r2SCAN run on CaCo2SiGe (I4mm), Sn replacing Si, 1 in 5 finished: D(E) averaged from about 0.4 eV below to about 0.4 eV above EF = 0.472 states/eV per atom
r2SCAN run on Mg6Si2N (Fm-3m), (111) surface, 14.6 Å film finished: surface energy σ = 0.77 J/m²
PBEsol run on ordered Cd0.8Hg0.2S0.6Te0.4 (Cm), neutral antisite Hg on the Te sublattice (next to 3 Cd and 1 Hg), 30-atom cell finished: calculated widest gap in the density of states around EF = 0.535 eV, calculated gap between the highest occupied and lowest unoccupied levels = 0.535 eV
r2SCAN run on RbLi2AsCl6 (R-3) (remark: doubtful) finished: mh* (harmonic average over directions) = 4.086 m0